Calculated properties

| crystal | symmetry | case | method | result |
|---|---|---|---|---|
| CaScAuTe3 | P21/m | (110) surface, 10.9 Å film | HSE | ionization energy 4.9 eV |
| YHfSb | P4/nmm | (001) surface, 8.1 Å film | HSE12s | theoretical band gap 0.0 eV |